crystal, space group, functional, remark, enthalpy of formation [eV atom⁻¹]
KRb3Br4F4, Amm2, SG4, doubtful: it includes the strain energy of another functional's geometry, -1.8